At the DFT (LDA) level, Mg-substituted polar orthorhombic Hf₀.₅Zr₀.₅O₂ with Mg on 3.12% of cation sites and 1.56% of the O sites vacant to compensate it ((001) film at +3% biaxial strain, one quasi-random Zr16Hf15MgO63 cell, uniform polarization reversal with the polar and spacer layers swapping roles) (remark: not checked against measurements) shows an energy difference between the reversed and initial states at fixed dopant positions of 10.2 meV per formula unit and a c-axis spontaneous polarization, half the polarization change on switching of 43.0 μC/cm2.
At the PBEsol on HSE06 geometries level, B on Al's site next to Si on Al's site in wurtzite AlN (P63mc) (charge 0, spin 1/2, about C1 symmetry, nucleus: Si with 4 N at 1.69 to 1.80 Å, part of the defect, 3.78 Å from the atom with the most spin) shows a spin-up minus spin-down electron count in the atom's Voronoi cell of 0.002 electrons.
At the PBEsol on r2SCAN+rVV10 geometries level, a polar o-phase (Pca21) ZrO₂ (010) film with 6 layers of metal ions and vacuum on both sides (polar axis c, 2×1 cell, bare, doped with 2 N for O and 1 O vacancy per 54 Å² cell, dopants in the second cation layer) (remark: the same calculation in r2SCAN+rVV10 missed its lab check; the doped film is only metastable; includes a rearrangement of a face with the dopants in the middle) shows a segregation energy relative to dopants at the film center (negative when segregation is favored) of -0.042 eV per N.
At the r2SCAN+rVV10 level, the band of the rock of CH3 bonded to Si (the highest in wavenumber of 4 such; one mode per cell) at the reacting site after the step SiMe3(NMe2) → SiMe3* + NMe2* on bare InP(110) (1.5 nm² cell) (remark: the product may have lower forms) shows a harmonic frequency ω of 884 cm-1 and a harmonic frequency with H replaced by D of 734 cm-1.
At the rev-vdW-DF2 level, the dissociation of adsorbed CCHCHCHCO into adsorbed CCHCHCHC and O on Rh(100) shows a transition-state C–O bond length for the bond being broken of 2.04 Å, an absolute value of the transition-state imaginary frequency, frozen slab of 377 cm-1, a net Bader charge on the adsorbate in the activated complex of -1.14 e and a zero-point energy correction to the forward activation energy of -0.03 eV.
According to DFT-PBEsol, intergranular diffusion of B along the Σ5 (310)[001] symmetrical tilt boundary in fcc Cu (remark: the same calculation in r2SCAN missed its lab check) has an activation energy Q for diffusion parallel to [001], incl. any defect formation of 1.09 eV, an activation energy Q for diffusion parallel to [13̄0], incl. any defect formation of 1.66 eV, an activation energy in the easiest direction minus the bulk value of 0.11 eV and an activation energy in the easiest direction minus the bulk value, plus the segregation energy of -1.61 eV.
According to HISS, an As vacancy near the interface of Al2O3 on Ga-terminated GaAs(001) (7.6 Å into the GaAs from interface 1, the upper cation-terminated (001) face of GaAs against Al2O3, at a site bonded to 4 Ga) (remark: one site in one model; the defect moves or rebonds away from this site; not converged with the cell's size; the same calculation in HSE06 missed its lab check) has a defect transition level (-1/-3) above EV of GaAs of 1.03 eV.
At the DFT-r2SCAN level, an O atom (neighbours Ga at 1.84 Å (which has 4 O), Ga at 1.98 Å (3 O), In at 2.22 Å (6 O); 3.14 Å from the defect) at an O vacancy (charge 0; the missing O was bonded to 1 In and 2 Ga; nearest metals In at 1.8 Å, Ga at 1.8 Å, Ga at 3.0 Å, Ga at 3.1 Å and Ga at 3.5 Å) in amorphous indium gallium oxide with an atomic In:Ga ratio of 1:5 (remark: not checked against measurements; a learned potential made the glass; with the core hole its sign may differ) shows an initial-state ΔBE(O 1s) vs. the O mean in the defect-free film of -0.08 eV and an O 1s binding energy shift in the initial-state approximation, relative to the same atom without the defect of -0.57 eV.
According to HSE06 on r2SCAN geometries, an In atom (bonded to 5 O at 2.04 to 2.48 Å) in a-In–Ga–Zn–O with cation ratio In:Ga:Zn = 3:1:1 (defect-free, quenched sample 6) (remark: such values missed their lab check, which had only other elements; a learned potential made the glass) has a QCC C_Q for In-115 of -373 MHz.
At the HSE06-D3//r2SCAN+rVV10 level, SiH₂Cl₂ on GaN(0001) carrying Cl at a 3:4 ratio to the top Ga atoms (coverage 0.95 per nm², intact) (remark: not checked against measurements; the slab has an unscreened polarization field) shows an electronic adsorption energy ΔE_ads, exothermic negative of -0.39 eV.
According to rev-vdW-DF2, the band of the C-C stretch of CH bonded to two C (mixed with the bend of CH bonded to two C; the highest in wavenumber of 4 such; 2 modes per cell) at the reacting site after the step Si-H* + SiPh(OMe)3 → Si-SiPh(OMe)2* + MeOH on H-passivated Si(100)-2×1 surface made up of H–Si–Si–H dimers (1.2 nm² cell) (remark: not checked against measurements; the product may have lower forms) has a surface-normal component of the infrared intensity per cell of 0.2 km/mol.
At the rev-vdW-DF2 level, the band of the twist of NH2 bonded to two Mo (mixed with the wag of NH2 bonded to two Mo; the higher in wavenumber of 2 such; one mode per cell) at the reacting site after the step N2H4 → NH2* + NH2* (N2H4 dissociates at its N-N bond) on bare Mo(110) (1.1 nm² cell) (remark: not checked against measurements; the product may have lower forms) shows a surface-normal component of the infrared intensity per cell of 0.0 km/mol.
At the HSE06 + one-dimensional multiphonon theory level, a phosphorus-for-oxygen substitution in wurtzite zinc oxide (net spin 1 μB at charge +2 and 0 μB at charge +1) (remark: one charge is never the lowest (negative U); from an extrapolated curve; depends on where the coupling is taken; such values missed their lab check badly, and real capture can be far faster) shows a direct nonradiative multiphonon hole capture cross section at T = 300 K, initial charge state +1 of 9.1e-19 cm², a direct nonradiative multiphonon hole capture cross section at T = 150 K, initial charge state +1 of 1e-19 cm², a direct nonradiative multiphonon hole capture cross section at T = 450 K, initial charge state +1 of 2.5e-18 cm², a direct multiphonon hole capture coefficient at 300 K for the defect in charge state +1 of 8.1e-12 cm³/s and an apparent activation energy Eσ for hole capture at charge +1, from the cross-section near 300 K of 0.07 eV.
At the DFT-PBEsol level, the band of the Ge-O stretch of OH bonded to Ge (2 modes per cell) at the reacting site after the step O-H* + HfCl4 → O-HfCl3* + HCl on dimerized Ge(100)-(2×1) slab with one Ge–OH and one Ge–H bond per dimer (all Ge–OH on the same side of the row) (1.3 nm² cell) (remark: the product may have lower forms) shows an avg. bond length (stretching bonds) of 1.827 Å.
According to rev-vdW-DF2//r2SCAN+rVV10, the reaction N-H* + Sn(NMe2)4 → N-Sn(NMe2)3* + HNMe2 (first ligand exchange) on TiN(111) where the next N layer is entirely NH (0.93 nm² cell) (remark: not checked against measurements; a structure isn't fully relaxed) has an adsorption energy before reaction, E(adsorbed) − E(separated) of -0.75 eV.
According to ωB97X-D3(BJ), the product complex of the gas-phase ligand exchange MgCp2 + AlCl3 → MgCpCl + AlCpCl2 (singlet) has an entropy relative to the separated reactants at 298 K and 1 bar of -156.8 J/(mol K), a Mg–Cl bond length (additional bond between the reactants) of 2.48 Å and a q_Hirshfeld (first reactant fragment) of 0.16 e.